Calculated properties

## Ru (space group P63/mmc), solute Ag on the (0001) surface, unreconstructed, with the A step (close-packed, with a square microfacet), on the vicinal (01-19) surface with terraces 10.5 Å wide on average, between A and B steps in turn, one Ag per 8.1 Å of step, relative to Ag in place of a top-layer Ru atom in the terrace's middle
r2SCAN+rVV10 on rescaled PBEsol geometries results
remark: not checked against measurements
site energy (in place of a step-edge Ru atom): -0.46 eV
site energy (in place of a top-layer Ru atom at the step's foot): 0.52 eV
site energy (attached to the step as an adatom, with the extra Ru atom at the bulk's energy): -0.48 eV
site energy (as an adatom on the terrace, with the extra Ru atom at the bulk's energy): 0.18 eV

## alpha-quartz SiO2 (space group P3221), F on O's site next to F on O's site, charge 0, atom: F with 1 Si at 1.60 Å, part of the defect
DFT-r2SCAN results
Bader charge of F (ground state): -0.85 e

## half-monolayer (2×1) phase of O in triply coordinated sites on Mo(110), C atom (in CH3O; bonded to 3 H and O) of the adsorbed product of the step MeOH → OMe* + H* (MeOH dissociates at a bond to H), adsorbed at a surface density of 0.89 × 10¹⁴ per cm²
PBEsol ΔSCF on r2SCAN+rVV10 geometries results
remark: the product may have lower forms
core-level C 1s binding energy (from the Fermi level, calibrated to one measured line): 285.90 eV

## Cl_Sc defect 2.6 Å beneath the Al/Sc-terminated (111) surface of Al3Sc, structural relaxation displaces chlorine from the site
rev-vdW-DF2 results
remark: this method missed its lab check on pure metals
substitution energy (Cl taken from gaseous HCl minus ½ H2, Sc returned to solid Sc): 2.79 eV
segregation energy (from the like site 4.9 Å deep, negative if this site is favored): -1.21 eV

## fully H-covered Si(111) surface (one terminal H per first-layer Si), band of the Si-H stretch of SiH bonded to three Si (9 modes per cell), supercell cross-section 1.2 nm²
DFT-PBEsol results
mean length of the stretching bonds: 1.509 Å

## the reaction Cu(dmap)* → Cu* + dmap* on Al-terminated θ-CuAl2(001), dmap: 1-dimethylamino-2-propoxide
rev-vdW-DF2 results
remark: this method puts whole depositions too far uphill; the surface itself rearranges
reaction energy (each species adsorbed separately): -0.16 eV

## [Al(C2H6O7P2)(H2O)5]⁺ = [Al(C2H5O7P2)(H2O)4] + H2O + H⁺ (aqueous), ligand, in any protonation state: 1-hydroxyethane-1,1-diphosphonate
ωB97M-V/SMD//B3LYP-D4 with no outer waters and a literature proton hydration energy results
remark: this method missed its lab check; the method's mean absolute error on like measurements is 4.1 log units
pKa at 25 °C: -3.5
standard Gibbs energy of reaction at 25 °C: -19.8 kJ/mol

## wurtzite AlN (space group P63mc), interstitial B, charge +3
DFT-PBEsol results
remark: from a small supercell, whose images affect the defect strongly
distance from B to N (the 3 nearest N): 1.51 Å
stretching force constant between B and N (the 3 nearest N): 12.3 eV/Å²
distance from B to Al (the 3 nearest Al): 2.19 Å
stretching force constant between B and Al (the 3 nearest Al): 8.1 eV/Å²

## gaseous SiI(OMe), name: iodo(methoxo)silicon
ωB97M-V//ωB97X-D3(BJ) results
ground-state spin multiplicity: 1

## amorphous ternary oxide containing gallium and zinc in a mole ratio of 5 to 1, O atom (bonded to 3 Ga at 1.85 to 1.98 Å), undefected host, quenched structure no. 1
HSE06 on r2SCAN geometries results
remark: such values missed their lab check; a learned potential made the glass; the sign means little, as η is near 1
quadrupole coupling C_Q of ¹⁷O: 4.47 MHz

## neutral He atom interacting with a neutral V atom in vacuum, head-on approach along the lowest potential curve found, at the stated c.m. energy
scalar-relativistic MP2 results
remark: not checked against measurements
distance of closest approach (at 1000 eV): 0.2131 Å
distance of closest approach (at 3000 eV): 0.1107 Å

## β-Si3N4(0001) with 6.0 NH2 and 6.0 NH per nm², then modified (added HCl: 0.7 per nm²), recoil ejection of Cl from the surface, kick along the outward normal to the Cl atom, which has no covalent bonds to the surface and is outermost, 1.50 nm² cell at 0 K, one trajectory after a recoil of 5.736 eV
r2SCAN molecular dynamics results
greatest force pulling the Cl back: 0.94 eV/Å
rise of the Cl at the greatest force: 1.21 Å
angle of its flight from the normal (as the Cl comes clear): 4 degrees
kinetic energy of its lateral motion (as the Cl comes clear): 0.02 eV
kinetic energy of the slab (as the Cl comes clear): 0.24 eV
largest displacement in the slab (as the Cl comes clear): 0.80 Å